Compound	Symmetry	Method	Elastic constant C44 [GPa]	Poisson's ratio (Hill average)
tetragonal CoAlCu₂	P4mm	MACE-MPA-0 (machine-learned potential)	105.5	0.346